{"compound": "NiMn2S4", "space_group": "Imma", "method": "r2SCAN", "total magnetic moment per atom [μB per atom]": 0.87}
{"compound": "(110) BaPt2Ga3 surface", "space_group": "Cmcm", "method": "r2SCAN", "workfunction [eV]": 2.85}
{"compound": "Lu2TiO5", "space_group": "Cmcm", "method": "HSE06", "computed smallest direct gap [eV]": 4.88, "computed band gap with SOC [eV]": 4.79}
{"compound": "Cu15AuSi8Se16S8", "space_group": "P1", "method": "r²SCANh", "computed band gap with SOC [eV]": 1.74, "mass density [g/cm3]": 5.08, "ΔE vs. competing phases [meV per atom]": 42}
{"compound": "Th2SiCl2", "space_group": "P-3m1", "method": "r²SCAN+D4", "ΔEf [eV atom⁻¹]": -1.66}
{"compound": "NbReSi", "space_group": "P-62m", "method": "r2SCAN", "compression modulus [GPa]": 262}
{"compound": "Ba2LaCu2CoO7", "space_group": "Pmmm", "method": "r2SCAN", "mean atomic volume [A^3/atom]": 13.9}
{"compound": "Zr2MnIr3", "space_group": "R-3m", "method": "r2SCAN", "mass density [g/cm3]": 13.67, "ΔE vs. competing phases [meV per atom]": 45, "cohesive energy per atom [eV atom⁻¹]": 6.78, "DOS at EF [per eV per atom]": 0.82}
{"compound": "La31Cr", "space_group": "Pm-3m", "method": "r2SCAN", "compression modulus [GPa]": 19}
{"compound": "Bi3NbO7", "space_group": "C2221", "method": "r2SCAN", "mass density [g/cm3]": 8.44, "ΔE vs. competing phases [meV per atom]": 17, "cohesive energy per atom [eV atom⁻¹]": 4.84}
{"compound": "(010) InAl2P3 surface", "space_group": "Cc", "method": "r²SCAN+rVV10", "electron affinity χ from a semilocal functional [eV]": 3.87, "E_vac − E_VBM (semilocal DFT) [eV]": 5.76}
{"compound": "La2RhAl4Ge2", "space_group": "I4/mmm", "method": "r2SCAN", "mean atomic volume [A^3/atom]": 20.8}
{"compound": "(131) Gd3InSi surface", "space_group": "Cmmm", "method": "r2SCAN", "specific surface energy [J m⁻²]": 1.08}
{"compound": "ordered Mg0.25Zn0.75Se", "space_group": "P-43m", "method": "r²SCAN+rVV10", "computed band gap Eg [eV]": 2.12}
{"compound": "Rb3Bi2I6Br3", "space_group": "P21/c", "method": "HSE06", "computed band gap Eg [eV]": 3.07}
{"compound": "BaBe(PO4)F", "space_group": "Cc", "method": "HSE06", "computed smallest direct gap [eV]": 8.46}